Simulation summary

At the r2SCAN meta-GGA level, monoclinic SrCe(PO4)2 (space group C2/m, monoclinic) shows a formation energy of -3.01 eV/atom.

As measured, HoRh (Pm-3m) has a formation enthalpy of -0.904 eV/atom (298 K, high temperature calorimetry). According to r2SCAN meta-GGA, B2 HoRh has a formation energy of -0.98 eV/atom.

At the r2SCAN+U+rVV10 level, monoclinic Sn2VCl6 (space group P21/c, monoclinic) shows a formation energy of -1.30 eV/atom.

At the r2SCAN meta-GGA level, monoclinic YBi2PuO8 (space group C2/m, monoclinic) shows a formation energy of -2.22 eV/atom.

At the r2SCAN meta-GGA level, monoclinic La3PdAg (space group C2/m, monoclinic) shows a formation energy of -0.40 eV/atom.

At the r2SCAN meta-GGA level, monoclinic PdPt2F9 (space group C2, monoclinic) shows a formation energy of -1.39 eV/atom.

According to r2SCAN+U+rVV10, KYCrCl6 (space group C2/c) has a formation energy of -2.11 eV/atom.

At the r2SCAN meta-GGA level, tetragonal UNSe (space group P4/nmm, tetragonal) shows a formation energy of -1.65 eV/atom.